Compound & Space group & Functional & Incompressibility [GPa] & experimental value \\
\hline
Cd$_2$SnSiP$_4$ & I$\bar{4}$ & r2SCAN & 73 & - \\
Ca2 O7 Ru1 Sb1 & #74 & r2SCAN & 159 & - \\
V2NiCuSi2 & Pmc21 & r2SCAN & 152 & - \\
CaLaCuMnO$_6$ & Pc & r2SCAN+rVV10 & 182 & - \\
Cr & Im-3m & r2SCAN & 108 & bulk modulus = 162.9 GPa (bcc, 300 K) \\
RbBa$_2$BiTe & Pnma & r2SCAN+rVV10 & 20 & - \\
Sc$_3$Ni$_5$Cu$_7$Cd$_3$ & P6$_3$mc & r2SCAN+rVV10 & 143 & - \\
ZnMnO$_2$ & P3m1 & r2SCAN & 131 & - \\
Fe2MoAl & Fm-3m & r2SCAN & 158 & - \\
TiV5GaSb & Pmm2 & r2SCAN & 120 & - \\
zinc-blende CdTe & F-43m & r2SCAN+rVV10 & 42 & bulk modulus = 42 GPa (cubic ZnS type, mean cation polyhedral modulus, equals crystal's by symmetry) \\
AcThPO$_2$ & P3m1 & r2SCAN & 117 & - \\
Nb$_3$WC$_4$ & R$\bar{3}$m & r2SCAN & 318 & - \\
Mn$_{13}$Pd$_7$Si & Imm2 & r2SCAN & 115 & - \\
flinkite (Mn$_3$(AsO$_4$)(OH)$_4$) & - & r2SCAN+U & 66 & - \\
Mg$_3$SbN & R$\bar{3}$m & r2SCAN & 76 & - \\
V$_2$Sn & I4/mmm & r2SCAN & 115 & - \\
FeNiAl$_2$ & Fm$\bar{3}$m & r2SCAN & 150 & - \\
Zr$_2$MoO$_6$ & P$\bar{1}$ & r2SCAN+U & 229 & - \\
V$_5$Fe$_{10}$Ga$_4$Ge & I4/m & r2SCAN & 159 & - \\
Sr$_2$AlRuO$_6$ & Fm$\bar{3}$m & r2SCAN & 186 & - \\
MgHgSe$_2$ & I$\bar{4}$2d & r2SCAN+rVV10 & 52 & - \\
MnFeVO$_5$ & Pnma & r2SCAN+U & 102 & - \\
Y$_8$Ti$_5$Tc$_3$O$_{28}$ & R$\bar{3}$m & r2SCAN+U & 202 & - \\
Li$_3$Sc$_5$W$_{12}$Si$_{16}$ & P1 & PBEsol & 180 & - \\
Ba$_4$Hf$_3$Ta$_8$O$_{23}$ & P$\bar{3}$m1 & r2SCAN & 195 & - \\
Pd$_6$B & C2/c & r2SCAN & 173 & - \\
gamma-InSe & R3m & r2SCAN+rVV10 & 28 & bulk modulus = 24 GPa (γ, single crystal, single-crystal XRD) \\
SrAs$_2$O$_6$ & P$\bar{3}$1m & r2SCAN+rVV10 & 130 & - \\
CaLaMgTaO$_6$ & P2$_1$ & r2SCAN & 153 & - \\
Co$_2$PdZn$_2$ & I4/mmm & r2SCAN & 160 & - \\
MnFe3PtB4 & P42mc & r2SCAN & 229 & - \\